DFT results

| compound | symmetry | case | functional | remark | Fermi-level DOS per atom [states/(eV atom)] |
|---|---|---|---|---|---|
| tantalum carbide | No. 225 | substrate-free layer, 1.34 nm thick, parallel to the (100) plane, number of atomic layers N = 6 | PBEsol + non-self-consistent spin-orbit coupling on rescaled r²SCAN geometries | - | 0.267 |
| aluminum | No. 225 | Ag randomly substituted for Al, 2.9 for every 100 atomic sites of the perfect crystal | LDA on PBEsol geometries | - | 0.41 |
| rhodium metal | No. 225 | Zn randomly substituted for Rh, 12.0 for every 100 atomic sites of the perfect crystal | r²SCAN on PBEsol geometries | - | 1.1 |
| W | Im-3m | randomly placed F atoms on W sites, 12.0 per 100 lattice sites | LDA on PBEsol geometries | the lattice partly rebuilt itself on relaxing | 0.54 |
| TaN | Fm-3m | free-standing 0.38 nm thick (111) film, 3 atomic layers, both faces Ta-terminated | PBEsol on rescaled r²SCAN geometries | - | 0.408 |
| TiSi2 | Fddd | randomly placed W atoms on Ti sites, 11.9 per 100 lattice sites, or 36% of the Ti sites | r²SCAN on PBEsol geometries | - | 0.32 |
| iridium | No. 225 | Mg randomly substituted for Ir, 5.8 for every 100 atomic sites of the perfect crystal | DFT (PBEsol) | - | 0.88 |
| HfAl₃ | No. 139 | substrate-free layer, 1.11 nm thick, parallel to the (001) plane, D022-ordered, 5-monolayer slab, Al termination at both surfaces | RPBE on rescaled r²SCAN geometries | - | 0.385 |